Simulation summary

Q: What does HSE06 give for Mg2ZrO4 (P4_122)?
A: The theoretical least direct gap is 6.31 eV.

Task: estimate the HSE06 with spin-orbit coupling where it matters, at 300 K result for ordered Hg0.5Cd0.5O (C2/m).
Answer: density-of-states mass of the holes in HSE06 2.76 mₑ

Q: What does PBEsol give for MgTi4O8 (F-43m)?
A: The shear modulus is 63 GPa and the Young's modulus is 165 GPa.

Q: What does PBEsol, from the optical spectrum give for Bi3AsSe2 (C2/c) (wavelength: 555, thickness: 200)?
A: The plasma energy of the free electrons is 6.42 eV.

Q: What does AMSET without the carriers' screening of phonons (r2SCAN's bands fitted to HSE06's, without spin-orbit coupling) give for Sr2Bi2Te5 (P-3m1) (temperature: 600, bands: hse06, carriers: electrons, doping: 19)?
A: The Seebeck coefficient with 10¹⁹ electrons per cm³ at 600 K by AMSET is -210 μV/K, the peak power factor with electrons at 600 K by AMSET is 2.3 μW/(cm K²), the peak power factor with electrons at 600 K by AMSET along the best axis is 3.1 μW/(cm K²), the ratio of the best axis's peak power factor with electrons at 600 K by AMSET to the worst axis's at that doping is 5.6 and the peak figure of merit with electrons at 600 K for an assumed lattice is 0.13.

Task: estimate the r²SCAN result for YAlSe3 (Pm).
Answer: electronic permittivity by r2SCAN 5.38

Task: estimate the HSE06, on the structure from r2SCAN, of the electrons alone, at long wavelengths result for BaGd2O4 (Pnma).
Answer: birefringence 0.037 and refractive index 1.987

Q: What does a fit to the RPA's screening (on r2SCAN's bands) give for CaFe2O4-type SrSc2O4?
A: The inverse range of the screening is 1.45 Å⁻¹.

Q: What does r2SCAN+U give for Mg3MnO4 (R-3m)?
A: The magnetic moment is 0.00 μB per atom.

Task: estimate the r2SCAN+rVV10 result for orthorhombic Ag2SO4 (Fddd).
Answer: density 5.53 g/cm³, energy above competing phases -33 meV/atom and cohesive energy 3.99 eV/atom
Experimentally, Ag2SO4 (Fddd) has a density of 5.45 g/cm³ (orthorhombic).

Task: estimate the r2SCAN+rVV10 result for MnIr2(201) surface (Cm).
Answer: surface energy 2.87 J/m²

Task: estimate the Boltzmann equation in r2SCAN result for W5N6 (P6_3/mcm) (temperature: 300, grain: 20) (remark: without scattering by electrons; metallic, and in good metals electrons carry most of the heat; the lattice part leaves out scattering by electrons, so may be too high).
Answer: mean lattice thermal conductivity at 300 K by the Boltzmann equation in r2SCAN 14.41 W/(m K), lattice thermal conductivity in its worst direction at 300 K by the Boltzmann equation in r2SCAN 8.19 W/(m K), ratio of the best direction's lattice thermal conductivity to the worst's at 300 K by the Boltzmann equation in r2SCAN 2.14 and mean lattice thermal conductivity in r2SCAN at 300 K in grains of 20 nm 6.12 W/(m K)

Task: estimate the r²SCAN result for Y5AgTe4 (I4/m).
Answer: density 6.10 g/cm³, energy above competing phases 17 meV/atom, cohesive energy 4.55 eV/atom and states at Fermi level 0.33 per eV per atom

Q: What does HSE06 give for GdTiTaO6 (P312) (remark: the magnetic order is undecided)?
A: The magnetic moment is 0.78 μB per atom.

Q: What does r2SCAN+rVV10 give for ZnSnF4 (Cmc2_1)?
A: The shear modulus is 24 GPa and the Young's modulus is 61 GPa.

Q: What does r²SCAN give for Ag4(SeO4)Te(210) surface (P2_13)?
A: The surface energy is 0.44 J/m².